Q: What does r2SCAN give for KBaSn4 (P-3m1)?
A: The volume is 36.4 Å³/atom.